Calculated properties

We ran HSE06 ΔSCF on r2SCAN geometries on the nitrogen–titanium complex (N_O–Ti_Hf) in hafnon (hafnium orthosilicate) (charge -1, atom: Hf with 7 O at 2.10 to 2.30 Å and 1 N at 2.25 Å, 2.2 Å from the defect) (remark: such values missed their lab check, which had only other elements; the frozen core may make Hf's shifts 10 to 20% too large) and found that its Hf 4f binding energy shift with respect to the pristine bulk is -0.62 eV.